Computed values

According to r²SCAN, non-crystalline Si<sub>21.6</sub>Ca<sub>11.8</sub>Mg<sub>5.9</sub>O<sub>60.8</sub> (remark: a learned potential made the glass) has a zero-frequency dielectric constant of 7.845.